According to HSE06-D3(BJ)//r2SCAN+rVV10, the etch step *PH + HF(g) → F (on 1 Ga) + *PH-H (HF splitting its H-F bond; once the site has reacted with 1 HF) on adsorbate-free GaP(110) (cell area 1.25 nm²) (remark: not checked against measurements; other bonds change too) has an energy of the same dissociation (from the separated reactants to its lowest product found, which may be bonded otherwise than in the equation) of -0.42 eV.

According to rev-vdW-DF2//r2SCAN+rVV10, the etch step *GaF + HCl(g) → *GaF-Cl + H (on 1 N) (HCl splitting its H-Cl bond) on (101̄0) face of GaN with one F adsorbed on each topmost Ga site and one H on each topmost N site (in-plane cell area of 0.99 nm²) (remark: not checked against measurements; other bonds change too) has an energy of the same dissociation (from the separated reactants to its lowest product found, which may be bonded otherwise than in the equation) of 0.25 eV.